Simulation summary

a free-standing (100) film of 4 cation layers cut from antipolar orthorhombic (Pbca) Hf0.5Zr0.5O2, indexed on a 10.0 × 5.2 × 5.1 Å cell, Hf and Zr in alternate planes, bare
functional: r²SCAN+rVV10
remark: not checked against measurements
bond length averaged over cation layer 1 as counted from each of the two surfaces: 2.080 Å
bond length averaged over cation layer 2 as counted from each of the two surfaces: 2.139 Å

a free-standing (001) film of 6 cation layers cut from monoclinic (P21/c) ZrO2, with 1 × (O replaced by 2 F) on each face per 27 Å² cell
functional: r²SCAN+rVV10
remark: not checked against measurements
bond length averaged over cation layer 1 as counted from each of the two surfaces: 2.093 Å
bond length averaged over cation layer 2 as counted from each of the two surfaces: 2.144 Å
bond length averaged over cation layer 3 as counted from each of the two surfaces: 2.143 Å

free-standing α-Al$_{2}$O$_{3}$(10-10) slab (corundum, R-3c) with 12 cation layers, indexed with a = 4.8 Å, b = 4.8 Å, c = 13.0 Å, coverage of 2 H$_{2}$O per 62 Å² on each surface
functional: r²SCAN+rVV10
remark: not checked against measurements
bond length averaged over cation layer 1 as counted from each of the two surfaces: 1.843 Å
bond length averaged over cation layer 2 as counted from each of the two surfaces: 1.888 Å
bond length averaged over cation layer 3 as counted from each of the two surfaces: 1.891 Å
bond length averaged over cation layer 4 as counted from each of the two surfaces: 1.901 Å
bond length averaged over cation layer 5 as counted from each of the two surfaces: 1.899 Å
bond length averaged over cation layer 6 as counted from each of the two surfaces: 1.898 Å

unsupported 5-cation-layer (111) slab cleaved from ferroelectric o-HfO$_{2}$ (Pca21), P ∥ c, 4 HF(ads) per face, 45 Å² cell
functional: r²SCAN+rVV10
remark: not checked against measurements
layer-averaged bond length for cation layer 1 (layer 1 at the positive polar face): 2.113 Å
layer-averaged bond length for cation layer 2 (layer 1 at the positive polar face): 2.125 Å
layer-averaged bond length for cation layer 3 (layer 1 at the positive polar face): 2.123 Å
layer-averaged bond length for cation layer 4 (layer 1 at the positive polar face): 2.123 Å
layer-averaged bond length for cation layer 5 (layer 1 at the positive polar face): 2.101 Å

free-standing brookite TiO$_{2}$ nanosheet with (100) faces and 6 cation layers, indexing cell 9.2 Å × 5.4 Å × 5.1 Å, O-to-NH substitution density of 1 per 28 Å² per side
functional: r²SCAN+rVV10
remark: not checked against measurements
bond length averaged over cation layer 1 as counted from each of the two surfaces: 1.873 Å
bond length averaged over cation layer 2 as counted from each of the two surfaces: 1.942 Å
bond length averaged over cation layer 3 as counted from each of the two surfaces: 1.944 Å

unsupported (100) thin film of β-phase (C2/m) Ga$_{2}$O$_{3}$ with a thickness of 6 cation layers, indexing cell 12.2 × 3.0 × 5.8 Å, surface cell 2×1, H$_{2}$O coverage per face: 1 per 35 Å²
functional: r²SCAN+rVV10
remark: not checked against measurements
bond length averaged over cation layer 1 as counted from each of the two surfaces: 1.932 Å
bond length averaged over cation layer 2 as counted from each of the two surfaces: 1.929 Å
bond length averaged over cation layer 3 as counted from each of the two surfaces: 1.931 Å

a free-standing (110) film of 5 cation layers cut from rock salt (Fm-3m) ZnO, bare
functional: r²SCAN+rVV10
remark: not checked against measurements
bond length averaged over cation layer 1 as counted from each of the two surfaces: 2.077 Å
bond length averaged over cation layer 2 as counted from each of the two surfaces: 2.107 Å
bond length averaged over cation layer 3 as counted from each of the two surfaces: 2.140 Å

cubic MgO (100) slab model (rock salt, Fm-3m, 4 cation layers, no substrate), unpassivated
functional: r²SCAN+rVV10
remark: not checked against measurements
bond length averaged over cation layer 1 as counted from each of the two surfaces: 2.091 Å
bond length averaged over cation layer 2 as counted from each of the two surfaces: 2.097 Å